Computed values

Task: estimate the r²SCAN on r²SCAN+rVV10 geometries result for a surface Zn atom (bonded to 4 O; 1.3 Å below the adsorbate-free surface's top heavy atom; one of 3 alike) beside the adsorbed product of the step O-ZnEt* + O3 → O-Zn(CH2CH2-OOOH)* (earlier: ZnEt2 binds at O-H and loses Et as C2H6) on hydroxylated wurtzite ZnO(0001), with 5.6 bridging OH per nm² (coverage 0.92 per nm²) (remark: the slab has an unscreened polarization field; the product may have lower forms).
Answer: Bader charge of Zn (ground state) 1.27 e, Bader charge of Zn (with the core hole, counting its charge) 1.83 e and range of the initial-state Zn 2p3/2 shifts over the like atoms (highest less lowest) 0.27 eV

Task: estimate the r2SCAN meta-GGA result for the (Sn_In + Mg_Zn) complex in indium gallium zinc oxide (InGaZnO4) in P2/m, #10 (Ga/Zn row ordering, q = +1, In site with 6 In–O bonds of 2.17–2.23 Å).
Answer: Bader charge of Zn (one atom 4.8 Å from the defect's centre) 1.33 e